First-principles data

Formula, Space group, Functional, Remark, Computed Eg [eV]
Pu₄CeCo₃, "I4/mcm, #140", DFT (PBEsol), doubtful, 0.00